First-principles data

r2SCAN meta-GGA run on ordered AuIn0.8Al0.2 [P1] finished: worst-axis resistivity scaling figure of merit ρ0 × λ = 17.6 ×10⁻¹⁶ Ω m²